Calculated properties

| formula | space group | system | functional | remark | result |
|---|---|---|---|---|---|
| BiSb5Se6Te3 | Cm | sheet, 2 layers | HSE06+D3(BJ) | - | electron affinity (EA) 4.62 eV |
| Ti4NiAl7 | Immm | (001) surface, 18.0 Å film | DFT (r2SCAN) | - | E_vac − EF 4.30 eV |
| Al1 Cu3 Ni4 | Pmm2 | - | DFT (r2SCAN) | - | unit-cell edge length a 2.560 Å; unit cell dimension b 8.087 Å; c lattice constant 4.293 Å |
| (010) Al1 Ga3 In1 Sb5 surface | Cm | film thickness 4.4 Å | hybrid DFT (HSE06) | - | valence band maximum below the vacuum level 5.27 eV |
| (100) Co3 W1 surface | Pmmn | film thickness 4.0 Å | DFT (r2SCAN) | - | electronic DOS in a window of about ±0.2 eV centered on the Fermi energy 0.845 states/eV per atom; spin polarization P close to the Fermi level -21.03 %; largest on-site spin moment 1.378 μ_B |
| Bi2Sb4Se3Te6 | P1 | As substituting for Se (next to 1 Bi and 5 Sb), 1 in 6 | DFT-LDA | - | substitutional energy 1.00 eV |
| F5 Li2 Mo1 O1 | Cm | - | BLYP | - | largest on-site spin moment 0.878 μ_B |
| Mo7 N8 Ru1 | P3m1 | neutral Mo vacancy (V_{Mo}) (site 1 of 3), 32-atom host supercell | hybrid DFT (HSE06) | - | electronic DOS in a window of about ±0.4 eV centered on the Fermi energy 0.268 states/eV per atom |
| ZrNbMn2 | P4/mmm | (110) surface, 4.3 Å film | optPBE-vdW | doubtful: it includes the strain energy of another functional's geometry | surface formation energy 2.09 J m-2 |
| (010) Al1 Ga1 Pt1 Sc1 surface | Cmc2₁ | film thickness 9.7 Å | DFT (PBEsol) | - | electronic DOS in a window of about ±0.2 eV centered on the Fermi energy 0.579 states/eV per atom |
| Ag4 Ca1 P2 | P4₂/mnm | neutral Ag vacancy (V_{Ag}), 28-atom host supercell, chemical potentials taken from the elemental phases | SCAN | doubtful: it includes the strain energy of another functional's geometry | formation energy E_f 0.40 eV |
| Fe1 Mn1 Ni2 | R3m | - | MEAM (force field) | - | average volume per atom 11.5 A^3/atom |
| UTcC2 | Pnma | (001) surface, 16.4 Å film | DFT (r2SCAN) | - | average nearest-neighbour interatomic distance 2.131 Å; geometric slab thickness excluding atomic radii 15.79 Å; closest atom–atom distance 1.901 Å |
| Al4 Cu1 Ni2 | C2/m | - | MS1 | - | ΔEf -0.47 eV/atom |
| (010) Fe1 Nb2 Ta3 surface | Cmmm | film thickness 13.5 Å | PBEsol+DMFT | - | theoretical E_gap 0.00 eV |
| CdHg5S2Se2Te2 | C2 | - | DFT (PBEsol) | doubtful: it relaxed to a cell whose proportions differ from the given one's by over 8% | ΔEf -0.22 eV/atom |